DFT results

| crystal | space group | case | experiment | method | remark | result |
|---|---|---|---|---|---|---|
| SnSb$_{7}$ | R3m | - | - | LDA | - | min. optical phonon freq. at Γ (imag. as negative) 40.50 cm^-1 |
| Sc$_{2}$InAlN$_{4}$ | P2/m | - | - | PBE | - | min. optical phonon freq. at Γ (imag. as negative) 132.2 cm^-1 |
| antimony sulfide bromide (SbSBr) | Pnma | (001)-plane biaxial strain: +2.25%, cell clamped out of plane | - | PBE+D3(BJ) | - | min. optical phonon freq. at Γ (imag. as negative) 22.05 cm^-1; ε$_{∞}$ (isotropic average) 8.232; n$_{avg}$ (long-wavelength limit, mean over directions) 2.869 |
| BaBrI | F$\bar{4}$3m | - | - | PBE+D3 | - | min. optical phonon freq. at Γ (imag. as negative) 75.40 cm^-1 |
| Ni4Hg3Sn3 | P2/m | - | - | LDA | - | min. optical phonon freq. at Γ (imag. as negative) 50.81 cm^-1 |
| Cd$_{2}$Nb | Fddd | - | - | PET-OMat-S (machine-learned potential) | - | min. optical phonon freq. at Γ (imag. as negative) -74.41 cm^-1 |
| PbBiO2Cl | Cmcm | - | - | PBEsol | - | min. optical phonon freq. at Γ (imag. as negative) 69.26 cm^-1; ε$_{∞}$ (isotropic average) 5.968; n$_{avg}$ (long-wavelength limit, mean over directions) 2.443 |
| Cu$_{2}$InGaO$_{4}$ | P2/m | -3% uniaxial deformation along [100], cell otherwise fixed | - | LDA | - | min. optical phonon freq. at Γ (imag. as negative) 40.76 cm^-1 |
| Pt$_{2}$BeSi | Fm$\bar{3}$m | - | - | PBEsol | - | min. optical phonon freq. at Γ (imag. as negative) 89.70 cm^-1 |
| Mg$_{2}$ScTa | Pmm2 | - | - | PBEsol | - | min. optical phonon freq. at Γ (imag. as negative) 89.61 cm^-1 |
| ordered ZnTe$_{0.75}$Se$_{0.25}$ | P$\bar{4}$3m | - | - | PBEsol | - | min. optical phonon freq. at Γ (imag. as negative) 52.91 cm^-1 |
| BaCaZr$_{2}$O$_{6}$ | Fm$\bar{3}$m | - | - | PBEsol+U | - | min. optical phonon freq. at Γ (imag. as negative) -194.4 cm^-1 |
| Ga4P3As | Amm2 | +1.5% uniaxial strain along [100] | - | PBEsol | - | min. optical phonon freq. at Γ (imag. as negative) 66.64 cm^-1 |
| SrAu$_{2}$ | P6/mmm | - | - | PBE | - | min. optical phonon freq. at Γ (imag. as negative) 48.09 cm^-1 |
| tetragonal hafnium(IV) oxide | - | - | - | SevenNet-l3i5 (machine-learned potential) | - | min. optical phonon freq. at Γ (imag. as negative) 33.39 cm^-1 |
| In$_{2}$GaAlSb$_{4}$ | P$\bar{4}$m2 | - | - | PBEsol | - | min. optical phonon freq. at Γ (imag. as negative) 38.20 cm^-1 |
| PtSn$_{2}$ | Fm$\bar{3}$m | cell parameters taken from PtAl$_{2}$ | - | PBE | - | min. optical phonon freq. at Γ (imag. as negative) 225.3 cm^-1 |
| lanthanum yttriate (LaYO$_{3}$) | P3m1 | -1.2% (0001) biaxial strain | - | PBE | - | min. optical phonon freq. at Γ (imag. as negative) 112.6 cm^-1; ε$_{∞}$ (isotropic average) 4.602; n$_{avg}$ (long-wavelength limit, mean over directions) 2.145; signed birefringence (n$_{ε}$ − n$_{ω}$) -0.057 |
| ordered Al$_{0.5}$Ga$_{0.5}$ | P4/mmm | 4 GPa | - | MACE-MPA-0 (machine-learned potential) | - | min. optical phonon freq. at Γ (imag. as negative) 150.3 cm^-1 |
| ordered Hf$_{0.5}$Zr$_{0.5}$O$_{2}$ | I$\bar{4}$m2 | [110]–[001] shear strain: +3% | - | r2SCAN | - | min. optical phonon freq. at Γ (imag. as negative) 131.2 cm^-1; ε$_{∞}$ (isotropic average) 3.999; n$_{avg}$ (long-wavelength limit, mean over directions) 2.000 |
| wurtzite GaN | P63mc | on the lattice of AlN | unstrained GaN (P63mc): electronic permittivity = 5.35; unstrained GaN (wurtzite, P63mc): refractive index = 2.5 (298 K, near band gap energy) | LDA | - | min. optical phonon freq. at Γ (imag. as negative) 132.9 cm^-1; ε$_{∞}$ (isotropic average) 5.315; n$_{avg}$ (long-wavelength limit, mean over directions) 2.305; signed birefringence (n$_{ε}$ − n$_{ω}$) 0.017 |
| chromium monoboride (CrB) | Cmcm | [010] axis strained uniaxially by +2% | - | PET-OMat-S (machine-learned potential) | - | min. optical phonon freq. at Γ (imag. as negative) 277.7 cm^-1 |
| beta-Sn3N4 | P63/m | - | - | PET-OMAD-S (machine-learned potential) | - | min. optical phonon freq. at Γ (imag. as negative) -266.2 cm^-1 |
| ReMo3S8 | #25 | - | - | GFN1-xTB (tight binding) | doubtful: it relaxed to a cell whose proportions differ from the given one's by over 8% | min. optical phonon freq. at Γ (imag. as negative) 18.39 cm^-1 |
| Pd$_{2}$Ni$_{2}$GeSi$_{3}$ | Pm | - | - | PBEsol | - | min. optical phonon freq. at Γ (imag. as negative) 103.0 cm^-1 |
| diantimony tritelluride (Sb$_{2}$Te$_{3}$) | R$\bar{3}$m | - | - | CHGNet 0.3.0+D3(BJ) (machine-learned potential) | - | min. optical phonon freq. at Γ (imag. as negative) 14.50 cm^-1 |
| FeSi-type ruthenium monosilicide | - | (001)-plane biaxial strain: +3%, cell clamped out of plane | - | PET-MAD-S 1.6 (machine-learned potential) | - | min. optical phonon freq. at Γ (imag. as negative) 132.7 cm^-1 |
| ordered MgS$_{0.5}$Te$_{0.5}$ | P3m1 | -2% (0001) biaxial strain | - | PBEsol | - | min. optical phonon freq. at Γ (imag. as negative) 24.94 cm^-1; ε$_{∞}$ (isotropic average) 5.100; n$_{avg}$ (long-wavelength limit, mean over directions) 2.258 |
| AsAlNSb | P3m1 | - | - | PET-OMAD-S (machine-learned potential) | - | min. optical phonon freq. at Γ (imag. as negative) -195.7 cm^-1 |
| ordered Zr$_{0.5}$Ti$_{0.5}$N | P$\bar{6}$m2 | +0.75% (0001) biaxial strain | - | PET-MAD-S 1.6 (machine-learned potential) | - | min. optical phonon freq. at Γ (imag. as negative) 201.8 cm^-1 |
| TiGeSi$_{2}$O$_{8}$ | Imm2 | - | - | MACE-MPA-0 (machine-learned potential) | - | min. optical phonon freq. at Γ (imag. as negative) 170.7 cm^-1 |
| ordered AlAs$_{0.5}$Sb$_{0.5}$ | R3m | (0001)-plane biaxial strain: +1.5%, cell clamped out of plane | - | PET-OMat-S (machine-learned potential) | - | min. optical phonon freq. at Γ (imag. as negative) 60.78 cm^-1 |